{"formula": "Mn3InC", "sg": "Pm-3m", "case": "spins alternating (111) planes", "xc": "PW91", "remark": "doubtful: it includes the strain energy of another functional's geometry", "energy relative to the FM-initialized state [meV per Mn atom]": -20.20}
{"formula": "Mn3AlC (manganese aluminum carbide)", "sg": "Pm-3m", "case": "spins alternating (111) planes", "xc": "TPSS", "remark": "doubtful: it includes the strain energy of another functional's geometry", "energy relative to the FM-initialized state [meV per Mn atom]": 0.28}
{"formula": "MnPd2Sb (manganese palladium antimonide)", "sg": "P4/mmm", "case": "spins alternating (001) planes", "xc": "AM05", "remark": "doubtful: it includes the strain energy of another functional's geometry", "energy relative to the FM-initialized state [meV per Mn atom]": -199.1}